First-principles data

amorphous Zr2Al2O7 network, reaction Al-O + H2O → Al-OH + H-O of one molecule with one Al-O bond, at one 2.08 Å bond picked as typical, with the attacked Al bonded to 5 O, and the leaving O to 2 Al and 2 Zr at angles of 91°, 94° and 109° to the bond, in the product by r2SCAN+rVV10 (remark: a learned potential made the glass; other bonds change too) => atoms-in-molecules (AIM) charge on the Al undergoing attack 2.49 e, Bader charge q(O) of the leaving atom -1.40 e, AIM charge on the oxygen atom from the reactant molecule -1.47 e, q_Bader(transferred H) 0.60 e
amorphous Al2O3 network, reaction Al-O + H2S → Al-SH + H-O of one molecule with one Al-O bond, at one 1.88 Å bond picked for a low transition state and for a low product, with the attacked Al bonded to 5 O, and the leaving O to 3 Al at angles of 94° and 131° to the bond, in the product by r2SCAN+rVV10 (remark: a learned potential made the glass; other bonds change too; the attacked bond doesn't fully break) => atoms-in-molecules (AIM) charge on the Al undergoing attack 2.50 e, Bader charge q(O) of the leaving atom -1.54 e, AIM charge on the sulfur atom from the reactant molecule -0.96 e, q_Bader(transferred H) 0.64 e
amorphous AlN network, reaction Al-N + NH3 → Al-NH2 + H-N of one molecule with one Al-N bond, at one 1.86 Å bond picked for a low transition state, with the attacked Al bonded to 4 N, and the leaving N to 4 Al at angles of 86°, 107° and 162° to the bond, at the transition state by r2SCAN+rVV10 (remark: a learned potential made the glass; other bonds change too; the attacked bond doesn't fully break) => atoms-in-molecules (AIM) charge on the Al undergoing attack 2.41 e, Bader charge q(N) of the leaving atom -2.29 e, AIM charge on the nitrogen atom from the reactant molecule -1.59 e, q_Bader(transferred H) 0.49 e